Computed values

formula & symmetry & case & experiment & functional & remark & result \\
\hline
Mn2Te3 & R-3c & - & - & WC & - & density of states within about 0.2 eV of the Fermi energy 0.743 states/eV per atom; maximum site-projected spin moment 2.760 Bohr magnetons \\
InAlSb2 & P3m1 & in the GaAlSb2 lattice & - & DFT-LDA & - & frequency of the lowest Γ-point optical mode (negative values denote imaginary frequencies) 21.78 cm-1 \\
BaSrMn2O6 & P4/mmm & - & - & DFT (PBEsol) & not the ground state & average volume per atom 11 A^3/atom \\
CoFeNi6 & Fm-3m & - & - & MEAM (force field) & - & frequency of the lowest Γ-point optical mode (negative values denote imaginary frequencies) 141.3 cm-1 \\
AlCu2InO4 & P-3m1 & -0.8% isotropic strain within the (0001) plane & - & DFT (PBEsol) & - & calculated E_gap 0.7 eV \\
Co2NiAl & Pmmm & - & - & PET-OMat-S (machine-learned potential) & - & Voigt–Reuss–Hill shear modulus 69.17 GPa; aggregate Young's modulus Y (VRH) 182.6 GPa; ν_VRH 0.320; polycrystalline longitudinal sound velocity 5.927 km s⁻¹; shear sound speed (polycrystalline) 3.050 km s⁻¹; θ_D^el 452.3 K \\
NaRuO2 & R-3m & -4.5% uniaxial strain along [0001] & - & DFT (PBE) & - & maximum site-projected spin moment 0.795 Bohr magnetons; energy relative to the unstrained structure 7.540 meV atom⁻¹; uniaxial stress (tension positive) -4.124 GPa \\
rock-salt VC & Fm-3m & - & shear modulus = 157 GPa (298 K), Young's modulus = 434 GPa (297 K), Poisson's ratio = 0.22 (cubic) & PET-OMat-S (machine-learned potential) & - & Voigt–Reuss–Hill shear modulus 215.1 GPa; aggregate Young's modulus Y (VRH) 511.7 GPa; C11 595.5 GPa; C12 113.9 GPa; C44 199.6 GPa; ν_VRH 0.189 \\
Mo2CuNiAl8 & P4/mmm & -3.6% equibiaxial strain in (100), other strain components zero & - & PET-MAD-S 1.6 (machine-learned potential) & - & energy relative to the unstrained structure 39.21 meV atom⁻¹; mean in-plane stress σ_∥ (positive = tensile) -11.12 GPa \\
Be2Zn3S4Se & R3m & +1.6% uniaxial strain along [11-20] & - & DFT (PBEsol) & - & average volume per atom 18 A^3/atom \\
TiNbSe2Te2 & Pm & - & - & DFT (PBEsol) & - & density of states within about 0.2 eV of the Fermi energy 0.566 states/eV per atom \\
RuPt & P4/mmm & - & - & RPBE & - & average volume per atom 15 A^3/atom \\